Calculated properties

* Li2AlGaSe4 (I-4): HSE strong-absorption onset (α = 10 μm⁻¹) 4.182 eV, reflectance at 589 nm 15.59 %, 589 nm refractive index 2.305, optical constant k at λ = 589 nm 0.000, 193 nm refractive index 2.831, optical constant k at λ = 193 nm 1.472
* Hf2TiS5Se (P3m1): N12-SX strong-absorption onset (α = 10 μm⁻¹) 2.131 eV, reflectance at 589 nm 33.38 %, 589 nm refractive index 3.678, optical constant k at λ = 589 nm 0.448, 193 nm refractive index 2.353, optical constant k at λ = 193 nm 1.517
* CaTiP2O8 (C2/m), +3.6% (100) biaxial strain, out-of-plane dimension fixed: r²SCAN strong-absorption onset (α = 10 μm⁻¹) 3.330 eV, reflectance at 589 nm 10.79 %, 589 nm refractive index 1.978, optical constant k at λ = 589 nm 0.000, 193 nm refractive index 1.742, optical constant k at λ = 193 nm 0.373
* PbGe2Br6 (C2/m): mTASK strong-absorption onset (α = 10 μm⁻¹) 4.247 eV, reflectance at 589 nm 14.51 %, 589 nm refractive index 2.231, optical constant k at λ = 589 nm 0.000, 193 nm refractive index 2.430, optical constant k at λ = 193 nm 2.026
* Ga2Al3P5 (Cm), +1.5% strain along the [100] axis, no transverse cell relaxation: HSE strong-absorption onset (α = 10 μm⁻¹) 3.757 eV, reflectance at 589 nm 25.13 %, 589 nm refractive index 3.011, optical constant k at λ = 589 nm 0.000, 193 nm refractive index 2.223, optical constant k at λ = 193 nm 3.095
* Sb2S3 (diantimony trisulfide) (P21/m): rev-vdW-DF2 strong-absorption onset (α = 10 μm⁻¹) 1.409 eV, reflectance at 589 nm 51.32 %, 589 nm refractive index 4.905, optical constant k at λ = 589 nm 2.331, 193 nm refractive index 1.141, optical constant k at λ = 193 nm 1.810; vs lab value: Sb2S3 (amorphous): refractive index = 2.943 (at 800 nm, ellipsometry)
* Cu3AgZn2Si2Te8 (C2), +1% (010) biaxial strain, out-of-plane dimension fixed: HSE strong-absorption onset (α = 10 μm⁻¹) 1.816 eV, reflectance at 589 nm 32.34 %, 589 nm refractive index 3.426, optical constant k at λ = 589 nm 0.815, 193 nm refractive index 1.971, optical constant k at λ = 193 nm 2.247
* α-selenious anhydride, under an applied pressure of 4.5 GPa: r2SCAN+D3(BJ) strong-absorption onset (α = 10 μm⁻¹) 4.290 eV, reflectance at 589 nm 14.63 %, 589 nm refractive index 2.239, optical constant k at λ = 589 nm 0.000, 193 nm refractive index 2.137, optical constant k at λ = 193 nm 1.399; vs lab value: SeO2 (P42/mbc) at ambient pressure: refractive index = 1.76 (at 589 nm)